Computed values

Ti5MnIr6 (Immm), Zr substituting for Ti (next to 8 Ir), 1 in 10; r2SCAN meta-GGA (remark: doubtful); substitution energy E_sub: 0.81 eV
Co5Al4Ge (P4/mmm), gold on the cobalt site (site 2 of 3), 1-in-20 replacement; DFT (PBEsol); density of electronic states g(E) within roughly 0.4 eV on either side of the Fermi level: 0.535 states/eV per atom; spin polarization ratio near the Fermi energy: 11.04 %; total spin magnetic moment of the cell: 6.813 μB; maximum site-projected spin moment: 0.645 μB